Simulation summary

## hcp Tl(0001) on a rhombohedral ScCl$_{3}$(0001) substrate
r2SCAN+rVV10 results
shortest distance across: 3.71 Å
interface dipole: -0.85 eV